DFT (r2SCAN) run on nickel monoaluminide (NiAl) (space group Pm-3m), Br_i migration, highest saddle point for 3D diffusion, Br coordinated by 2 Ni and 3 Al, host Al displaced from lattice sites finished: shortest Br-Ni distance = 2.15 Å, shortest Br-Al distance = 2.19 Å, distance of Br from the nearest ideal Al site (a vacated one) = 1.34 Å, length of Br's hop = 1.30 Å